First-principles data

DFT-r2SCAN run on LaMg2Al9(0001) (space group #166), top layer 3 Al, then LaAl2 finished: work function = 4.14 eV
DFT-r2SCAN run on ordered Hg0.2Cd0.8O(1 0 0) (space group #87), top layer a half-occupied layer of HgO, then CdO finished: work function = 4.90 eV
DFT-r2SCAN run on ThCoSn(0001) (space group #189), top layer Co2Sn3, then Th3Co finished: work function = 4.72 eV
DFT-r2SCAN run on CuSnIrS4 (space group Imma), (103) surface, ending in 2 S over Cu, SnIr2 and 2 S finished: work function = 5.04 eV
DFT-r2SCAN run on Sc6Ru7Al16 (space group Fm-3m), (110) surface, ending in Sc2Ru3Al8 over 2 Al finished: work function = 4.38 eV
DFT-r2SCAN run on Zr5AlSb3 (space group P63/mcm), (10-11) surface, ending in Sb over Zr finished: work function = 3.85 eV
DFT-r2SCAN run on RhSn2(1 1 0) (space group #140), top layer a half-occupied layer of Sn, then Sn finished: work function = 4.40 eV
DFT-r2SCAN run on A15 V3Ga (space group Pm-3n), (100) surface, ending in V2Ga over V finished: work function = 4.45 eV
DFT-r2SCAN run on La3Ni2In3(0 0 1) (space group #12), top layer La, then Ni finished: work function = 2.18 eV
DFT-r2SCAN run on Nb3Au2(1 0 1) (space group #139), top layer a half-occupied layer of Au, then Nb and Au finished: work function = 3.88 eV
DFT-r2SCAN run on Hf2Ta2Al3(10-11) (space group #191), top layer 2 Al, then Ta finished: work function = 4.33 eV
DFT-r2SCAN run on AuGa2(1 1 1) (space group #225), top layer Ga, then Au finished: work function = 4.37 eV
DFT-r2SCAN run on Sr3CuFe2O8(0 0 1) (space group #47), top layer SrO, then FeO2 finished: work function = 2.91 eV
DFT-r2SCAN run on La6Ti3O5Se9(1 0 0) (space group #12), top layer a half-occupied layer of Se, then Se and La finished: work function = 4.87 eV
DFT-r2SCAN run on CaCu4Al8 (space group I4/mmm), (100) surface, ending in CaAl4 over Al finished: work function = 3.95 eV
DFT-r2SCAN run on ZnPdGaO4(1 1 -1) (space group #12), top layer Zn, then PdGaO4 finished: work function = 5.10 eV
DFT-r2SCAN run on BaZn2Al2 (space group I4/mmm), (001) surface, ending in Zn over 2 Al finished: work function = 4.18 eV
DFT-r2SCAN run on LaZn5(0001) (space group #191), top layer 3 Zn, then LaZn2 finished: work function = 4.67 eV
DFT-r2SCAN run on Ti2MnGa(1 0 1) (space group #123), top layer Mn, then Ti finished: work function = 4.04 eV
DFT-r2SCAN run on Ag2Au3Ga2 (space group C2/m), (31-1) surface, ending in AuGa over Ag finished: work function = 4.58 eV
DFT-r2SCAN run on YNiBC(0 0 1) (space group #129), top layer YC, then B finished: work function = 2.91 eV
DFT-r2SCAN run on Ti2TlC MAX phase(0001), top layer Tl, then Ti finished: work function = 4.30 eV
DFT-r2SCAN run on RuNb3S6(10-11) (space group #182), top layer S, then Nb, S, S, Nb, S and Ru finished: work function = 4.62 eV
r2SCAN+U run on Ni2Sc2O7(1 0 0) (space group #227), top layer a half-occupied layer of Ni2Sc2, then O finished: work function = 6.29 eV